Formula & Case & Functional & sum of B atomic spin populations [electrons] & sum of Mn atomic spin populations [electrons] & sum of N atomic spin populations [electrons] \\
\hline
zinc-blende boron nitride & manganese substitutional on boron (Mn$_\text{B}$), charge +2, spin 1, about Td symmetry & r2SCAN on HSE06 geometries & 0.17 & 2.02 & -0.20 \\